Q: What does DD-PBE0 on HSE06 geometries give for interstitial W in monoclinic HfO2 (space group P21/c) (charge -3, spin 1/2, about C1 symmetry, nucleus: W with 4 O at 2.09 to 2.23 Å and 6 Hf at 2.57 to 2.75 Å, part of the defect and with the most spin) (remark: transition-metal guests' couplings missed their lab check; this charge is never the stable one; much of the isotropic part may be the PAW potential's error; the PAW potential made test molecules' isotropic parts too large; the orbital term is left out, and may be large; the isotropic part lacks core polarization)?
A: The isotropic hyperfine parameter a for ¹⁸³W is 352 MHz.

Task: estimate the HSE06 result for the point defect W_{Si} in 4H-carborundum (4H polytype, charge 0, spin 1, on the quasi-cubic site of Si, about C3v symmetry, nucleus: W with 4 C at 2.02 to 2.07 Å, part of the defect and with the most spin) (remark: transition-metal guests' couplings missed their lab check; much of the isotropic part may be the PAW potential's error; the PAW potential made test molecules' isotropic parts too large; the orbital term is left out, and may be large; the isotropic part lacks core polarization; in a test radical the isotropic part was over 25% off the all-electron value).
Answer: isotropic hyperfine parameter a for ¹⁸³W -91.8 MHz